Calculated properties

monoclinic ordered YSc₁.₅In₀.₅N₃ (space group No. 12) | DFT-PBE (remark: without LO-TO splitting) | highest phonon wavenumber at q = 0 (without LO–TO splitting) 581 cm-1
trigonal Nb₂C (space group No. 164) | DFT-PBEsol | volume 13.8 A^3/atom